First-principles data

crystal & system & method & remark & result \\
\hline
bare (100) face of TiN & reaction MoCl5 → MoCl4* + Cl* at a full inhibitor layer of 1-octanethiol (bound by OctSH → C8H17S* + ½ H2; 5.6 per nm²), less one molecule per cell,, 1.78 nm² cell & rev-vdW-DF2//r2SCAN+rVV10 & not checked against measurements; other bonds change too; the inhibitors move aside, over an unknown barrier; the reference layer relaxed to a lower form & final-state energy with products adsorbed, relative to reactants at infinite separation -1.15 eV \\
a-HfO$_{2}$ with an OH site density of 6.7 sites/nm² & reaction HfCl4 → HfCl3* + Cl* at a full inhibitor layer of butyltrihydroxysilane (bound by Si(nBu)(OH)3 + OH* → SiC4H11O3* + H2O; 4.2 per nm²), 1.19 nm² cell, gas at 10 Pa & transition-state theory on ωB97M-V//r2SCAN+rVV10 & not checked against measurements; a lower path may exist; from a constrained structure, not a true saddle; one patch of a glass that a learned potential made; the reference layer relaxed to a lower form; the top is only an upper limit; the top may be a constrained point on the way into the layer; with estimated vibrations & lg(k/s⁻¹) for the reaction starting from the adsorbed state, 250 °C 4.3 \\
a-SiO$_{2}$ with an OH site density of 4.1 sites/nm² & reaction Mo(CO)6 → Mo(CO)5* + CO at a full inhibitor layer of (dimethylamino)dimethyl(octyl)silane (bound by SiMe2(nOct)(NMe2) + H* → SiC10H23* + C2H7N; 2.8 per nm²), 1.45 nm² cell & ωB97M-V//r2SCAN+rVV10 & not checked against measurements; a higher saddle may lie on the way; an unconfirmed saddle; one patch of a glass that a learned potential made; the slab has a lower form & ΔE$_{TS}$ (vs. separated reactants) 1.77 eV; activation barrier relative to the adsorbed state 2.61 eV; inhibitor-induced shift in transition-state energy (inhibited minus uninhibited surface, each at its best site) 1.55 eV \\
clean Ru(0001) & tricarbonyl(trimethylenemethane)ruthenium adsorbed on a full inhibitor layer of 1,2-ethanedithiol (bound by ethanedithiol → C2H5S2* + ½ H2; 3.2 per nm²), less one molecule per cell,, 1.57 nm² cell, gas at 10 Pa & transition-state theory on optB88-vdW//r2SCAN+rVV10 & not checked against measurements; the inhibitors move aside, over an unknown barrier; with estimated vibrations & log10 of the equilibrium site occupancy (fraction of sites) by the intact molecule at 250 °C, neglecting reactions 0.0 \\
bare W(110) & reaction [C6H6N]* + Hf(MeCp)2Me(OMe) → Me* + [C6H6N]Hf(MeCp)2(OMe)* (Hf(MeCp)2Me(OMe) = methoxo(methyl)bis(methylcyclopentadienyl)hafnium) at a full inhibitor layer of aniline (bound by aniline → C6H6N* + ½ H2; 2.7 per nm²), 1.48 nm² cell, gas at 10 Pa & transition-state theory on rev-vdW-DF2//r2SCAN+rVV10 & not checked against measurements; an unconfirmed saddle; with estimated vibrations & lg(k/s⁻¹) for the reaction starting from the adsorbed state, 250 °C -2.0 \\
clean Cu(110) & reaction HfCl4 → HfCl3* + Cl* at a full inhibitor layer of butanethiol (bound by BuSH → C4H9S* + ½ H2; 5.6 per nm²), less one molecule per cell,, 1.08 nm² cell & rev-vdW-DF2//r2SCAN+rVV10 & not checked against measurements; the inhibitors move aside, over an unknown barrier; the top may be a constrained point on the way into the layer & ΔE$_{TS}$ (vs. separated reactants) 0.96 eV; inhibitor-induced shift in transition-state energy (inhibited minus uninhibited surface, each at its best site) 2.18 eV \\